{"compound": "low-density amorphous InGaZnO4 (5.53 g/cm³)", "system": "O atom (bonded to 2 Ga and 1 Zn at 1.83 to 2.01 Å), non-defective cell, melt-quench realization 1", "method": "r²SCAN with semicore states", "remark": "such values missed their lab check; a learned potential made the glass", "¹⁷O NMR quadrupolar coupling parameter C_Q [MHz]": 5.35}